Computed values

DFT-PBEsol run on chalcopyrite AlCuTe2, at p = 1.5 GPa finished: lattice parameter along the a axis = 5.949 Å, cell length c = 11.85 Å, mass per unit volume = 5.475 g/cm3, average nearest-neighbour interatomic distance = 2.551 Å, smallest first-neighbour distance of tellurium = 2.529 Å, longest center-to-vertex distance in the Te coordination polyhedron = 2.618 Å [measured: AlCuTe2 (chalcopyrite, I-42d) at ambient pressure: a = 5.976, c = 11.8 Å (298 K), density = 5.47 g/cm³ (298 K)]